Calculated properties

According to DFT (r2SCAN), P substituting for the Si atom at a dangling-bond site (three C back bonds) near the interface between SiO2 and the polar faces of 4H-SiC (d = 0.8 Å into 4H-SiC, interface 1: SiO2/Si-face 4H-SiC(0001)) (remark: one site in one model; the same calculation in HSE06 missed its lab check) has an ε(+1/0) − E_VBM, 4H-SiC of 0.51 eV.